CsAlMo2O8 (cesium aluminum molybdate) (P-3m1, no. 164), positive charge carriers (holes)
functional: r2SCAN + SOC
peak τ-scaled power factor σS²/τ at 300 K: 7.8 ×10¹⁰ W/(m K² s)
peak τ-scaled power factor σS²/τ at 600 K: 19 ×10¹⁰ W/(m K² s)
peak τ-scaled power factor σS²/τ at 900 K: 25 ×10¹⁰ W/(m K² s)

antifluorite Mg2Sn (Fm-3m), electrons
functional: HSE06 + SOC
S at carrier concentration 1e+18 cm⁻³ and T = 300 K: -67 uV/K
S at carrier concentration 1e+19 cm⁻³ and T = 300 K: -158 uV/K
S at carrier concentration 1e+20 cm⁻³ and T = 300 K: -87 uV/K
S at carrier concentration 1e+21 cm⁻³ and T = 300 K: -40 uV/K